Computed values

Task: estimate the r²SCAN+rVV10 result for AuS2Cl2 (P-1, no. 2).
Answer: formation energy from the elements -0.3 eV/atom